| Compound | Space group | System | Functional | Remark | Result |
|---|---|---|---|---|---|
| CaPd2Sn(10-10) slab | P63/mmc | d_slab = 11.8 Å | HSE12 | - | density of states within about 0.2 eV of the Fermi level 0.396 states/eV per atom |
| Ta2Pt4Ni3(001) slab | C2/m | d_slab = 7.5 Å | r2SCAN | - | surface energy 2.54 J/m2 |
| FeNiGa6 | Pmn21 | - | SCAN+rVV10 | doubtful: it includes the strain energy of another functional's geometry | formation energy -0.20 eV/atom |
| ScHfCu | I4mm | - | vdW-DF3-opt2 | - | density of states within about 0.4 eV of the Fermi level 1.164 states/eV per atom |
| InGaZnO4 | R3m | Ca substituting for Zn, 1 in 4 | PBEsol | - | substitution energy -2.78 eV |
| InSbS | Cm | freestanding sheet, 1-layer | HSE06+D3 | - | mean distance to the nearest neighbour 2.576 Å; height between the outermost atoms 5.485 Å; lattice constant a 3.985 Å; lattice constant b 12.56 Å |
| Y3Ga2SnGe | Cm | - | PET-OMat-S (machine-learned potential) | - | shear modulus (Hill average) 40.39 GPa; Young's modulus (Hill average) 101.1 GPa; highest zone-centre vibration of the computed cell 246.8 cm⁻¹; energy of mixing from Y3Ga2Ge2 and Y3Ga2Sn2 in the C2/m structure 6.479 meV/atom; Poisson's ratio (Hill average) 0.251; longitudinal speed of sound in a polycrystal 4.500 km/s |
| Sr8Sb5Te | I-4 | barium atom occupying a strontium lattice site (site 1 of 2), site fraction 1/16 | r2SCAN | - | lattice constant a 10.03 Å; lattice constant c 10.05 Å; mean distance from the doped site to its 9 nearest neighbours 3.636 Å; change in volume per atom 1.098 % |